Calculated properties

a single Ni adatom on bare Si(100), with buckled dimers (p(2×2)), unreacted with the surface | DFT (PBEsol) (remark: the same calculation in r2SCAN+rVV10 missed its lab check; may include a change of the surface itself; an atom lies within the surface) | E$_{b}$ = E$_{slab}$ + E$_{atom}$ − E$_{slab}$+atom 6.20 eV
single Ag adatom on α-cristobalite SiO2(101) with 2.4 OSiMe3 and 2.4 OH per nm², unreacted on the surface | r²SCAN+rVV10 (remark: this method missed its lab check; an atom lies within the surface) | E$_{b}$ = E$_{slab}$ + E$_{atom}$ − E$_{slab}$+atom 0.46 eV